Relaxed structures from a DFT study of an N vacancy near the interface of Al2SiO5 on GaN(0001)

They can include metastable forms and reference structures, such as a clean host or a free molecule. Learned potentials proposed many of the starting structures, and made any amorphous part.

A periodic cell (Al60Ga150H8N149O152Si30, charge +2, net moment 1 μB), relaxed in HSE06:
549
Lattice="11.037 11.47 0 -11.92 11.47 0 0.5053 -0.5656 23.5528" pbc="T T T"
N 0.992 10.139 0.047
N -8.33 12.392 0.038
N 3.14 12.396 0.034
N 0.462 1.667 0.098
N 2.695 3.97 0.095
N -3.41 5.555 0.085
N -1.198 7.852 0.071
N -4.244 8.604 0.053
N 7.231 8.603 0.053
N -10.483 10.129 0.057
N -2.1 10.874 0.081
N 9.369 10.868 0.083
N 0.024 13.135 0.063
N 2.25 15.434 0.092
N -3.849 17.023 0.083
N -1.639 19.316 0.076
Ga 3.634 7.54 0.528
Ga -3.459 12.199 0.491
Ga 8.002 12.195 0.485
Ga -6.526 12.964 0.492
Ga 4.934 12.965 0.493
Ga -4.347 15.202 0.542
Ga 7.115 15.209 0.538
Ga 3.194 19.004 0.528
Ga -0.819 3.028 0.607
Ga 1.416 5.31 0.619
Ga -1.614 6.019 0.607
Ga -4.791 6.828 0.625
Ga -5.629 9.834 0.558
Ga 5.842 9.833 0.557
Ga -8.656 10.548 0.587
Ga 2.814 10.558 0.589
Ga -1.237 14.474 0.642
Ga -7.405 15.99 0.576
Ga 4.059 15.986 0.58
Ga 0.974 16.765 0.628
Ga -2.049 17.471 0.613
Ga -5.229 18.293 0.622
Ga 0.584 8.339 0.656
Ga -2.546 9.088 0.722
Ga -0.334 11.383 0.717
Ga -9.656 13.67 0.658
Ga 1.796 13.663 0.69
Ga 0.143 19.789 0.66
Ga -2.992 20.541 0.723
Ga -0.784 22.824 0.686
N -3.887 3.743 2.515
N -7.866 7.564 2.533
N 3.613 7.563 2.532
N -5.635 9.882 2.529
N 5.844 9.882 2.528
N -3.452 12.161 2.478
N 8.025 12.16 2.48
N -6.527 12.917 2.482
N 4.952 12.916 2.479
N -4.324 15.21 2.515
N -0.81 2.998 2.596
N 1.425 5.298 2.582
N -1.658 6.044 2.571
N -4.76 6.812 2.585
N 0.56 8.335 2.591
N -2.536 9.104 2.639
N -8.724 10.62 2.559
N 2.755 10.619 2.555
N -0.348 11.38 2.635
N -9.624 13.667 2.625
N 1.847 13.663 2.615
N -1.234 14.451 2.591
N -7.412 15.968 2.556
N 4.063 15.97 2.554
N 0.982 16.766 2.583
N -2.097 17.511 2.573
N -5.199 18.28 2.583
N 0.117 19.806 2.597
N -2.976 20.571 2.644
N -0.795 22.843 2.645
Ga 0.512 1.71 2.982
Ga 2.753 4.019 3.178
Ga -0.336 4.793 3.197
Ga -3.441 5.53 3.175
Ga -6.537 6.288 3.167
Ga 4.944 6.295 3.161
Ga 1.884 7.074 3.228
Ga -1.207 7.827 3.224
Ga -4.324 8.595 3.2
Ga 7.146 8.592 3.196
Ga -7.394 9.334 3.172
Ga 4.074 9.343 3.171
Ga -10.464 10.104 3.224
Ga 1.002 10.121 3.233
Ga -2.129 10.902 3.221
Ga 9.326 10.894 3.212
Ga -5.2 11.655 3.162
Ga 6.259 11.656 3.165
Ga -8.262 12.384 3.184
Ga 3.196 12.396 3.193
Ga 0.084 13.172 3.247
Ga -3.01 13.939 3.17
Ga 8.44 13.936 3.156
Ga -6.083 14.701 3.156
Ga 5.379 14.699 3.154
Ga 2.304 15.466 3.191
Ga -0.779 16.235 3.21
Ga -3.877 16.994 3.177
Ga 1.445 18.526 3.227
Ga -1.65 19.281 3.229
N -2.558 2.454 5.12
N 2.735 3.993 5.146
N -0.326 4.76 5.149
N -3.429 5.521 5.137
N -6.532 6.29 5.129
N 4.943 6.296 5.125
N -7.41 9.354 5.141
N 4.069 9.352 5.138
N -5.198 11.648 5.127
N 6.28 11.654 5.129
N -2.998 13.934 5.128
N -6.09 14.7 5.121
N 5.388 14.697 5.117
N -3.875 16.996 5.138
N 1.867 7.06 5.176
N -1.209 7.833 5.173
N -4.322 8.593 5.155
N 7.149 8.596 5.152
N -10.485 10.129 5.179
N 0.988 10.122 5.181
N -2.114 10.891 5.167
N 9.36 10.9 5.165
N -8.291 12.394 5.151
N 3.189 12.401 5.153
N 0.095 13.166 5.193
N 2.301 15.458 5.151
N -0.777 16.231 5.157
N 1.432 18.531 5.175
N -1.652 19.303 5.179
Ga -0.928 3.104 5.833
Ga -3.915 3.751 5.768
Ga 4.539 4.53 5.773
Ga 1.435 5.288 5.806
Ga -1.678 6.067 5.777
Ga -4.775 6.803 5.765
Ga 6.708 6.799 5.765
Ga -7.831 7.564 5.796
Ga 3.642 7.575 5.795
Ga 0.557 8.35 5.825
Ga -2.556 9.106 5.792
Ga 8.903 9.069 5.798
Ga -5.646 9.862 5.788
Ga 5.82 9.867 5.788
Ga -8.71 10.606 5.835
Ga 2.752 10.621 5.818
Ga -0.346 11.383 5.827
Ga -3.43 12.161 5.792
Ga 8.021 12.156 5.807
Ga -6.489 12.923 5.781
Ga 4.942 12.924 5.778
Ga 1.867 13.678 5.809
Ga -1.233 14.446 5.784
Ga -4.316 15.208 5.764
Ga 4.061 15.981 5.769
Ga 0.99 16.733 5.792
Ga -2.104 17.499 5.774
Ga 0.118 19.776 5.83
Ga -9.406 13.737 5.883
Ga -0.841 22.65 5.904
N -0.78 2.971 7.722
N -3.876 3.73 7.714
N 4.498 4.509 7.72
N 1.435 5.274 7.74
N -1.647 6.033 7.712
N -4.774 6.796 7.713
N 6.702 6.797 7.713
N -7.835 7.563 7.739
N 3.643 7.563 7.738
N -2.55 9.094 7.743
N 8.928 9.098 7.744
N -5.655 9.869 7.739
N 5.824 9.869 7.739
N -3.426 12.158 7.739
N 8.052 12.157 7.744
N -6.543 12.932 7.722
N 4.939 12.933 7.723
N -1.227 14.448 7.732
N -4.324 15.202 7.715
N 4.061 15.981 7.72
N 0.992 16.746 7.737
N -2.091 17.51 7.714
N 0.086 -0.098 7.796
N 2.304 2.203 7.777
N 0.566 8.358 7.774
N -8.732 10.614 7.787
N 2.746 10.615 7.781
N -0.355 11.375 7.79
N 1.862 13.675 7.776
N 0.124 19.832 7.775
Ga -3.431 5.535 8.309
Ga -5.199 11.663 8.347
Ga 6.26 11.664 8.349
Ga -3.87 17.002 8.306
Ga 0.522 1.696 8.397
Ga -2.564 2.467 8.39
Ga 2.756 4.03 8.415
Ga -0.322 4.778 8.37
Ga -6.535 6.278 8.4
Ga 4.944 6.286 8.402
Ga 1.888 7.069 8.391
Ga -1.206 7.829 8.361
Ga -4.324 8.579 8.359
Ga 7.145 8.578 8.363
Ga -7.401 9.318 8.432
Ga 4.065 9.33 8.427
Ga -2.129 10.869 8.422
Ga 9.321 10.862 8.447
Ga -8.261 12.374 8.432
Ga 3.194 12.393 8.41
Ga 0.079 13.168 8.39
Ga -2.984 13.944 8.374
Ga -6.095 14.719 8.368
Ga 5.372 14.717 8.365
Ga 2.309 15.474 8.391
Ga -0.769 16.228 8.355
Ga 1.449 18.521 8.39
Ga -1.649 19.289 8.365
Ga -10.473 10.121 8.495
Ga 0.988 10.142 8.47
N -3.405 5.544 10.228
N -3.849 17.016 10.227
N 0.503 1.693 10.341
N -2.528 2.49 10.334
N -0.313 4.751 10.303
N 1.891 7.051 10.317
N -1.173 7.809 10.292
N -4.339 8.566 10.295
N 7.14 8.568 10.297
N -5.212 11.697 10.265
N 6.267 11.697 10.266
N -2.972 13.961 10.331
N -6.109 14.735 10.309
N 5.373 14.736 10.307
N -0.754 16.225 10.302
N 1.449 18.524 10.317
N -1.617 19.282 10.294
N 2.737 4.004 10.364
N -6.541 6.257 10.355
N 4.937 6.255 10.355
N -7.41 9.298 10.38
N 4.068 9.296 10.377
N -2.171 10.858 10.398
N 9.307 10.861 10.405
N -8.282 12.386 10.382
N 3.197 12.385 10.377
N 0.061 13.164 10.351
N 2.297 15.476 10.357
N -10.503 10.173 10.484
N 0.976 10.171 10.48
Ga -2.091 17.505 10.849
Ga 2.287 2.204 10.894
Ga -3.885 3.797 10.859
Ga -1.652 6.041 10.853
Ga -4.762 6.776 10.887
Ga 6.718 6.774 10.887
Ga 0.578 8.325 10.942
Ga -5.633 9.882 10.9
Ga 5.839 9.882 10.9
Ga -6.511 12.937 10.945
Ga 4.959 12.938 10.941
Ga 1.844 13.675 10.884
Ga -4.32 15.263 10.855
Ga 0.134 19.787 10.947
Ga -0.779 3.007 10.986
Ga 1.428 5.305 10.971
Ga -2.57 9.019 10.995
Ga 8.905 9.013 11.002
Ga -0.436 11.41 11.045
Ga -3.48 12.186 10.96
Ga 7.989 12.184 10.971
Ga -1.219 14.477 10.976
Ga 4.054 15.976 11.046
Ga 0.987 16.769 10.961
Ga 4.502 4.508 11.055
Ga -7.845 7.517 11.11
Ga 3.633 7.52 11.109
Ga -8.662 10.587 11.122
Ga 2.811 10.592 11.112
Ga 11.042 11.408 11.054
H -2.453 8.651 12.478
H -2.891 20.136 12.486
O -5.469 10.35 12.606
O 6.023 10.354 12.604
O 2.233 2.085 12.746
O -3.903 3.827 12.703
O -1.686 5.666 12.688
O -4.628 6.401 12.668
O 0.953 8.182 12.745
O 1.791 13.562 12.742
O -4.349 15.3 12.7
O -2.129 17.142 12.689
O -5.072 17.875 12.669
O 0.51 19.668 12.745
O -3.574 12.557 12.825
O 7.907 12.56 12.83
O -6.463 13.293 12.798
O 5.016 13.294 12.796
O -0.392 0.384 12.893
O -0.368 3.158 12.876
O 4.154 4.156 12.916
O 1.173 5.45 12.861
O 3.555 7.056 12.878
O 3.298 10.44 12.876
O -8.185 10.455 12.884
O -0.835 11.852 12.893
O -0.813 14.633 12.876
O 3.716 15.63 12.914
O 0.735 16.929 12.857
O 3.114 18.54 12.882
Al -4.803 13.734 13.417
Al 6.669 13.733 13.42
Al 0.617 1.779 13.523
Al -0.351 4.831 13.5
Al -3.28 5.429 13.506
Al 0.174 13.252 13.514
Al -0.788 16.305 13.491
Al -3.723 16.901 13.503
Al -8.053 13.708 13.607
Al 3.421 13.708 13.601
Al 2.153 6.641 13.793
Al 1.717 18.109 13.797
Al -2.415 11.657 13.878
Al 9.062 11.658 13.886
O -3.33 10.091 13.996
O 8.148 10.094 14.005
Si -5.016 10.076 14.089
Si 6.462 10.079 14.091
Si 0.554 8.813 14.177
Si 0.113 20.286 14.182
Al -5.118 7.038 14.272
Al 6.359 7.042 14.273
Si 4.281 4.761 14.447
O 1.337 10.194 14.441
Si -8.61 10.799 14.384
Si 2.869 10.794 14.373
Si 3.842 16.228 14.446
O -0.981 8.866 14.472
O -10.14 10.196 14.451
O -1.422 20.346 14.475
O -3.346 7.028 14.608
O -5.523 8.645 14.605
O 5.95 8.648 14.604
O -8.467 12.368 14.649
O 3.013 12.362 14.636
O -3.789 18.505 14.607
O 5.562 5.6 14.828
Al -2.641 8.629 14.841
Al 8.839 8.632 14.847
O 5.125 17.065 14.829
O -2.679 4.474 14.861
O -3.137 15.954 14.867
O 2.953 5.502 15.101
O 1.165 7.535 15.068
O -4.793 13.876 15.088
O 6.687 13.877 15.091
O -7.819 14.718 15.134
O 3.657 14.716 15.132
O 2.518 16.976 15.102
O 0.721 19.004 15.068
O 0.787 1.728 15.192
O -5.429 11.179 15.16
O 6.049 11.183 15.159
O 0.345 13.198 15.185
O -0.273 5.257 15.271
O -0.717 16.727 15.265
O -2.195 12.23 15.454
O 9.287 12.236 15.457
O -7.915 10.287 15.837
O 3.562 10.285 15.831
Si -1.699 4.767 16.037
Si -2.142 16.236 16.031
Al 0.111 6.768 16.428
O -2.867 9.231 16.408
O 8.617 9.232 16.414
Al -0.334 18.237 16.431
Al 1.094 0.863 16.59
Al -6.292 11.089 16.646
Al 5.178 11.094 16.641
Al 0.649 12.323 16.576
Si -5.223 13.909 16.584
Si 6.252 13.911 16.585
Al -8.245 13.864 16.745
Al 3.22 13.873 16.747
O -6.584 12.985 16.841
O 4.889 12.99 16.84
O -1.368 3.394 16.884
O -10.69 10.613 16.892
O 0.788 10.605 16.881
O -1.808 14.856 16.865
O 1.754 3.522 16.989
Al 2.772 5.037 16.97
O -1.78 6.124 16.956
Al -2.414 12.819 17.006
Al 9.062 12.813 17.013
O 1.325 14.99 16.98
Al 2.335 16.513 16.969
O -2.216 17.593 16.955
O -5.309 15.356 17.233
O 6.172 15.358 17.235
O -9.2 12.468 17.309
O 2.274 12.465 17.299
O 1.47 6.192 17.418
O -0.303 8.172 17.379
Al -8.807 10.649 17.387
Al 2.668 10.647 17.38
O 1.029 17.663 17.419
O -0.742 19.645 17.382
O -4.12 13.089 17.54
O 7.357 13.09 17.543
Al 0.228 3.259 17.73
O 4.012 3.883 17.742
O 3.897 6.609 17.701
Al -0.209 14.724 17.711
O 3.573 15.36 17.741
O 3.454 18.086 17.708
O -4.768 6.78 17.759
O 6.713 6.778 17.755
Si -3.324 9.7 17.825
Si 8.152 9.698 17.83
O -4.935 10.133 17.767
O 6.544 10.132 17.767
O -0.169 1.401 17.89
O -0.609 12.868 17.878
Si 0.41 9.439 17.961
Si -0.03 20.912 17.966
Al -3.042 6.74 18.226
O -9.44 9.065 18.187
O 2.038 9.062 18.182
O -7.252 10.804 18.207
O 4.224 10.803 18.201
O -2.538 11.187 18.22
O 8.942 11.186 18.225
Al -3.482 18.206 18.227
Al 2.419 7.332 18.445
Si -6.16 6.899 18.541
Si 5.32 6.896 18.533
Al 1.974 18.802 18.451
Al -6.36 15.551 18.598
Al 5.12 15.555 18.599
O -3.021 8.447 18.815
O 8.456 8.445 18.82
O -0.154 4.093 19.21
Al -6.028 10.062 19.217
Al 5.445 10.057 19.211
O -0.217 10.203 19.202
Al -1.159 11.621 19.246
O -0.599 15.57 19.178
O -0.654 21.674 19.211
O -2.638 5.319 19.274
O -6.509 8.305 19.298
O 4.967 8.301 19.288
Al 10.319 11.619 19.252
O -3.08 16.788 19.275
Al -4.379 13.2 19.395
Al 7.092 13.198 19.395
O -2.321 2.55 19.494
O -2.759 14.021 19.482
O 5.374 5.581 19.56
O 5.753 14.289 19.65
O 4.932 17.052 19.564
Si -1.72 4.098 19.681
O -5.726 14.286 19.651
Si -2.154 15.566 19.671
O 2.069 6.963 20.048
O -4.815 11.548 19.974
O 6.663 11.546 19.972
O 1.628 18.444 20.058
O -0.793 0.903 20.908
O -1.232 12.372 20.899
O -6.127 10.026 21.082
O 5.349 10.023 21.077
O 1.416 2.569 21.34
O -1.365 3.828 21.313
O 2.318 4.73 21.317
O -2.089 7.299 21.316
O -10.183 11.101 21.346
O 1.307 11.101 21.315
O 0.975 14.04 21.321
O -1.796 15.296 21.301
O 1.881 16.197 21.316
O -2.528 18.773 21.32
O -5.129 7.489 21.362
O 6.349 7.491 21.359
O 2.921 9.034 21.378
O -8.549 9.052 21.382
O -3.443 9.844 21.358
O 8.036 9.847 21.362
O -4.264 13.443 21.355
O 7.206 13.437 21.358
O -7.315 14.087 21.429
O 4.163 14.086 21.424
Al -2.056 2.15 21.515
Al -5.82 5.869 21.51
Al 5.659 5.872 21.504
O 0.301 6.04 21.487
Si 2.405 6.362 21.495
O 4.043 6.677 21.515
Al -6.868 8.432 21.518
Al 4.605 8.434 21.524
O 0.227 8.656 21.465
Si -4.722 10.797 21.479
Si 6.752 10.797 21.477
Al -2.485 13.618 21.522
Si -5.682 14.404 21.51
Si 5.79 14.404 21.513
O -5.234 15.947 21.514
O 6.248 15.945 21.514
O -0.138 17.506 21.489
Si 1.964 17.825 21.498
O 3.601 18.15 21.517
O -0.212 20.123 21.474
Al 0.458 4.241 21.557
Al 0.021 15.702 21.576
Al -3.552 8.13 21.704
Al 7.926 8.13 21.701
Al 0.82 0.996 21.771
Al 3.05 3.217 21.794
Si -9.959 9.588 21.828
Si 1.518 9.595 21.824
Al 0.388 12.462 21.759
Al 2.604 14.677 21.798
Si -0.604 7.324 21.867
Si -1.044 18.786 21.871
H -2.946 5.004 22.619
H -1.59 10.229 22.616
H 9.87 10.217 22.619
H -7.872 11.825 22.571
H 3.592 11.834 22.568
H -3.381 16.47 22.617
N -4.742 11.126 23.257
N 6.731 11.126 23.256
N -2.023 1.933 23.426
N 2.311 6.526 23.377
N -2.455 13.404 23.426
N -5.607 14.16 23.426
N 5.865 14.16 23.426
N 1.872 17.992 23.379
N 0.209 4.183 23.519
N -6.008 5.715 23.539
N 5.47 5.718 23.539
N -6.848 8.739 23.5
N 4.626 8.742 23.497
N -0.231 15.642 23.521
